Calculated properties

At the r2SCAN+rVV10 level, TlKCsCl3 [P21/m] shows a mean atoms-in-molecules (AIM) basin volume for Cs of 37.9 Å3, a mean atoms-in-molecules (AIM) basin volume for K of 21.8 Å3, a mean atoms-in-molecules (AIM) basin volume for Tl of 34.6 Å3 and a mean atoms-in-molecules (AIM) basin volume for Cl of 36.1 Å3.
At the r2SCAN+rVV10 level, ordered Rb0.5K1.5NaAs [P3m1] shows a mean atoms-in-molecules (AIM) basin volume for Rb of 32.0 Å3, a mean atoms-in-molecules (AIM) basin volume for K of 24.8 Å3, a mean atoms-in-molecules (AIM) basin volume for Na of 13.6 Å3 and a mean atoms-in-molecules (AIM) basin volume for As of 63.2 Å3.
According to r2SCAN meta-GGA, Zn5Au [Cm] has a mean atoms-in-molecules (AIM) basin volume for Au of 19.8 Å3 and a mean atoms-in-molecules (AIM) basin volume for Zn of 13.7 Å3.
At the r2SCAN+rVV10 level, CuYKS3 [P21/m] shows a mean atoms-in-molecules (AIM) basin volume for K of 20.5 Å3, a mean atoms-in-molecules (AIM) basin volume for Y of 14.2 Å3, a mean atoms-in-molecules (AIM) basin volume for Cu of 12.6 Å3 and a mean atoms-in-molecules (AIM) basin volume for S of 31.3 Å3.
At the r2SCAN meta-GGA level, TlBC4N4 [I41/a] shows a mean atoms-in-molecules (AIM) basin volume for Tl of 31.3 Å3, a mean atoms-in-molecules (AIM) basin volume for B of 1.9 Å3, a mean atoms-in-molecules (AIM) basin volume for C of 11.5 Å3 and a mean atoms-in-molecules (AIM) basin volume for N of 21.5 Å3.
At the r2SCAN+rVV10 level, BiSr4SbO [I4mm] shows a mean atoms-in-molecules (AIM) basin volume for Sr of 20.6 Å3, a mean atoms-in-molecules (AIM) basin volume for Bi of 59.8 Å3, a mean atoms-in-molecules (AIM) basin volume for Sb of 56.1 Å3 and a mean atoms-in-molecules (AIM) basin volume for O of 17.5 Å3.
At the r2SCAN+rVV10 level, Ca2ZnSb2 [Pnma] shows a mean atoms-in-molecules (AIM) basin volume for Ca of 15.1 Å3, a mean atoms-in-molecules (AIM) basin volume for Zn of 18.3 Å3 and a mean atoms-in-molecules (AIM) basin volume for Sb of 44.9 Å3.
At the r2SCAN meta-GGA level, In2AgSr [R3m] shows a mean atoms-in-molecules (AIM) basin volume for Sr of 22.7 Å3, a mean atoms-in-molecules (AIM) basin volume for Ag of 27.2 Å3 and a mean atoms-in-molecules (AIM) basin volume for In of 32.6 Å3.
At the r2SCAN meta-GGA level, Rh2Ca3Ba2 [C2/m] shows a mean atoms-in-molecules (AIM) basin volume for Ba of 35.5 Å3, a mean atoms-in-molecules (AIM) basin volume for Ca of 22.3 Å3 and a mean atoms-in-molecules (AIM) basin volume for Rh of 45.0 Å3.
According to r2SCAN+rVV10, La4GeBiS2 [P2/m] has a mean atoms-in-molecules (AIM) basin volume for La of 23.8 Å3, a mean atoms-in-molecules (AIM) basin volume for Ge of 36.9 Å3, a mean atoms-in-molecules (AIM) basin volume for Bi of 42.1 Å3 and a mean atoms-in-molecules (AIM) basin volume for S of 30.7 Å3.
According to r2SCAN meta-GGA, Ga8Cu3La3 [Immm] has a mean atoms-in-molecules (AIM) basin volume for La of 21.7 Å3, a mean atoms-in-molecules (AIM) basin volume for Cu of 16.1 Å3 and a mean atoms-in-molecules (AIM) basin volume for Ga of 19.2 Å3.
At the r2SCAN meta-GGA level, SnAs2Se4 [Cmcm] shows a mean atoms-in-molecules (AIM) basin volume for Sn of 25.6 Å3, a mean atoms-in-molecules (AIM) basin volume for As of 17.8 Å3 and a mean atoms-in-molecules (AIM) basin volume for Se of 28.0 Å3.
At the r2SCAN meta-GGA level, LaY2InC [P4/mmm] shows a mean atoms-in-molecules (AIM) basin volume for La of 24.0 Å3, a mean atoms-in-molecules (AIM) basin volume for Y of 18.4 Å3, a mean atoms-in-molecules (AIM) basin volume for In of 47.9 Å3 and a mean atoms-in-molecules (AIM) basin volume for C of 19.8 Å3.
According to r2SCAN meta-GGA, CdSr2TeO6 [P21/c] has a mean atoms-in-molecules (AIM) basin volume for Sr of 16.4 Å3, a mean atoms-in-molecules (AIM) basin volume for Cd of 13.6 Å3, a mean atoms-in-molecules (AIM) basin volume for Te of 8.4 Å3 and a mean atoms-in-molecules (AIM) basin volume for O of 13.8 Å3.
At the r2SCAN meta-GGA level, NiPdAu [P4/nmm] shows a mean atoms-in-molecules (AIM) basin volume for Ni of 10.8 Å3, a mean atoms-in-molecules (AIM) basin volume for Pd of 15.2 Å3 and a mean atoms-in-molecules (AIM) basin volume for Au of 17.2 Å3.
At the r2SCAN+rVV10 level, Ca2Rb2CsCl7 [I4/mmm] shows a mean atoms-in-molecules (AIM) basin volume for Cs of 38.4 Å3, a mean atoms-in-molecules (AIM) basin volume for Rb of 30.2 Å3, a mean atoms-in-molecules (AIM) basin volume for Ca of 12.4 Å3 and a mean atoms-in-molecules (AIM) basin volume for Cl of 35.4 Å3.